Calculated properties

Crystal, Space group, Case, Theory, Formation energy of a 5 nm nanoparticle from MLIP-relaxed slabs (no DFT relaxation) [eV/atom]
InBi7S12, "Pm, No. 6", face: (0 0 1), "r²SCAN+rVV10, with faces that a learned potential relaxed and DFT didn't", -0.381
Ni6Mg5Ho8, "P4/mbm, No. 127", face: (0 0 1), "r²SCAN, with faces that a learned potential relaxed and DFT didn't", -0.074
HfNa8Si6O18, "R-3m, No. 166", -, "r²SCAN, with faces that a learned potential relaxed and DFT didn't", -2.641
Ca8Sb5O2I, I422, face: (0 0 1), "r²SCAN, with faces that a learned potential relaxed and DFT didn't", -1.464
potassium metasilicate, "Cmcm, No. 63", -, "r²SCAN, with faces that a learned potential relaxed and DFT didn't", -2.436
In5CuS8, "R-3m, No. 166", -, "HSEsol, with faces that a learned potential relaxed and DFT didn't", -0.583
Hg3Pt6CaB2, "P6/mmm, No. 191", face: (0 0 1), "r²SCAN, with faces that a learned potential relaxed and DFT didn't", -0.291
lithium iron dioxide, "Pna2_1, No. 33", -, "r²SCAN+U, with faces that a learned potential relaxed and DFT didn't", -1.811
AlZr2Ge2Sb, "Cmcm, No. 63", -, "r²SCAN, with faces that a learned potential relaxed and DFT didn't", -0.376
orthoferrite YFO, -, -, "PBEsol, with faces that a learned potential relaxed and DFT didn't", -2.352
Ga6RbGe, "R-3m, No. 166", -, "r²SCAN+rVV10, with faces that a learned potential relaxed and DFT didn't", -0.008
MgSr2N2, "I4/m, No. 87", -, "r²SCAN+rVV10, with faces that a learned potential relaxed and DFT didn't", -0.617
Ni2Y3Si2I, "P6_3/mmc, No. 194", -, "r²SCAN, with faces that a learned potential relaxed and DFT didn't", -0.793
Bi2Ge4O11, "P4_2/m, No. 84", -, "r²SCAN, with faces that a learned potential relaxed and DFT didn't", -1.484
Mg2RhSb3O12H2, "P-1, No. 2", -, "PBEsol, with faces that a learned potential relaxed and DFT didn't", -1.461
ScHf2InN, P4/mmm, face: (0 0 1), "r²SCAN, with faces that a learned potential relaxed and DFT didn't", -0.698
α-quartz silicon dioxide, -, face: (0 0 1), "r²SCAN+rVV10, with faces that a learned potential relaxed and DFT didn't", -2.902
hexagonal diamond elemental silicon, -, -, "r²SCAN, with faces that a learned potential relaxed and DFT didn't", 0.270
Ti4MoB2HSe, I4/mcm, face: (0 0 1), "PBEsol, with faces that a learned potential relaxed and DFT didn't", -0.655
Pt2CoFe, "P4/mmm, No. 123", -, "r²SCAN, with faces that a learned potential relaxed and DFT didn't", -0.027
B2 ruthenium monoaluminide, -, -, "r²SCAN, with faces that a learned potential relaxed and DFT didn't", -0.420
NbBi12O20, "I23, No. 197", -, "r²SCAN+rVV10, with faces that a learned potential relaxed and DFT didn't", -1.419
Sr2(SO4)2·H2O, "P3_121, No. 152", -, "r²SCAN, with faces that a learned potential relaxed and DFT didn't", -2.078
molybdenum, "Im-3m, No. 229", -, "r²SCAN, with faces that a learned potential relaxed and DFT didn't", 0.428
WCaSr2O6, "P2_1/c, No. 14", -, "r²SCAN, with faces that a learned potential relaxed and DFT didn't", -2.919
BiMgNa, "P-62m, No. 189", face: (0 0 1), "r²SCAN, with faces that a learned potential relaxed and DFT didn't", -0.338
Pr2TeSe2, "I-42d, No. 122", -, "r²SCAN+rVV10, with faces that a learned potential relaxed and DFT didn't", -1.843
Ca5Sb3, "P6_3/mcm, No. 193", face: (0 0 1), "r²SCAN, with faces that a learned potential relaxed and DFT didn't", -1.006
ScCaSb, "P4/nmm, No. 129", -, "PBEsol, with faces that a learned potential relaxed and DFT didn't", -0.676
BiO2, P4/m, -, "r²SCAN+rVV10, with faces that a learned potential relaxed and DFT didn't", -0.934
ζ-niobia, -, -, "PBEsol, with faces that a learned potential relaxed and DFT didn't", -2.595
SnGe8As, R-3m, -, "r²SCAN+rVV10, with faces that a learned potential relaxed and DFT didn't", 0.145